First-principles data

We ran DFT-HSE06 on nitrogen substituting for oxygen in neodymium(III) iodate (#14) (4e (0.36, 0.09, 0.95)) (remark: further charges may be stable; 4f levels left out) and found that its charge-state transition level (3+/+) referenced to the VBM is 1.74 eV, its charge-state transition level (3+/+) under the CBM is 3.16 eV, its charge-state transition level (+/0) referenced to the VBM is 1.90 eV, its charge-state transition level (+/0) under the CBM is 3.01 eV, its charge-state transition level (0/-) referenced to the VBM is 2.03 eV and its charge-state transition level (0/-) under the CBM is 2.88 eV.
We ran r2SCAN+rVV10 with HSE06 band edges on fluorine substituting for sulfur in Ba$_2$SeS (#166) (under the most favorable growth conditions for the defect) (remark: further charges may be stable) and found that its formation energy (charge +1, Fermi level at VBM) is -1.87 eV and its formation energy (charge 0, Fermi level at VBM) is 1.00 eV.
We ran r2SCAN+rVV10 on UHf2S6 (C2/m) and found that its Hf–S nearest-neighbor distance is 2.53 Å and its U–S nearest-neighbor distance is 2.67 Å.
When molybdenum substituting for vanadium in magnesium orthovanadate (#166) is calculated with DFT-HSE06, the charge-state transition level (+/0) referenced to the VBM is 3.85 eV and the charge-state transition level (+/0) under the CBM is 1.12 eV.
We ran r2SCAN+rVV10 with HSE06 band edges on fluorine substituting for tellurium in Al$_2$TeSe$_2$ (#109) and found that its no. of unpaired e⁻ (charge +1) is 0.00, its no. of unpaired e⁻ (charge 0) is 1, its no. of unpaired e⁻ (charge -1) is 0.00 and its no. of unpaired e⁻ (charge -3) is 0.00.
When samarium tribromide (010) (#63) (Br-terminated, with 2 Br beneath, from the bulk band edges) is calculated with r2SCAN+rVV10 (remark: 4f levels left out), the E$_{vac}$ − E$_{CBM}$ is 4.04 eV.
We ran DFT-HSE06 on V on Sn's site in SrSnV2O8 (C2/c) and found that its charge-state transition level (+/0) referenced to the VBM is 1.78 eV, its charge-state transition level (+/0) under the CBM is 3.08 eV, its charge-state transition level (0/-) referenced to the VBM is 3.08 eV and its charge-state transition level (0/-) under the CBM is 1.77 eV.
We ran r2SCAN with HSE06 band edges on nitrogen substituting for oxygen in MoCu$_2$O$_4$ (#70) (under the most favorable growth conditions for the defect) and found that its defect formation energy at mid-gap is 2.32 eV.
We ran r2SCAN+rVV10 with HSE06 band edges on K on Ba's site in BaMg5Bi4 (P-3m1) (in the growth that favours it most) and found that its formation energy (charge 0, Fermi level at VBM) is 0.28 eV and its formation energy (charge -1, Fermi level at VBM) is 0.29 eV.
We ran DFT-HSE06 on a random substitutional alloy of CdSe$_{1-x}$S$_x$ (x = 0.114) (#216) and found that its calculated energy gap is 1.57 eV.
When a neutral fluorine-site vacancy in Ni$_3$Sb$_4$O$_6$F$_6$ (#217) (F-rich regime) is calculated with r2SCAN+U, the total magnetic moment change ΔM is 1 μB.
We ran DFT-r2SCAN on VBeLa$_3$S$_7$ (11$\bar{2}$0) (#173) (La-terminated, with LaS$_2$ beneath) and found that its V magnetic moment (topmost sites, within atomic spheres) is 1.69 μB.
We ran r2SCAN+U on a random substitutional alloy of CoPt$_x$Sn$_{1-x}$F$_6$ (x = 0.75) (#148) and found that its mixing energy is 0.6 meV atom⁻¹, its interaction parameter of mixing Ω$_{mix}$ is 0.027 eV per shared site, its net spin magnetization is 0.38 μ_B/atom, its crystal density is 5.76 g cm⁻³ and its relative volume deviation from Vegard's law is -0.2 %.
We ran r2SCAN with HSE06 band edges on Si on Ga's site in CuGaOS (P21/c) (in the growth that favours it most) and found that its defect formation energy at mid-gap is 2.00 eV.
We ran r2SCAN with HSE06 band edges on aluminum substituting for germanium in SnGeO$_4$ (#109) (remark: further charges may be stable) and found that its 300 K emission peak width (FWHM) for capture of a CBM electron by the 0 charge state is 0.64 eV.
When Zn on Cu's site in CuMg2GaS4 (I-42m) (in the growth that favours it most) is calculated with r2SCAN with HSE06 band edges (remark: further charges may be stable), the defect formation energy at mid-gap is 0.19 eV.